B1WC predicts that ScGe$_{2}$BiTe$_{5}$ [P3m1, no. 156] (-1% equibiaxial strain in (0001)) has a calculated E$_{gap}$ of 1.16 eV.
PBEsol+SOC gives MnPd$_{2}$In [Fm-3m, no. 225] (+1% equibiaxial strain in (001)) a calculated E$_{gap}$ of 0.00 eV.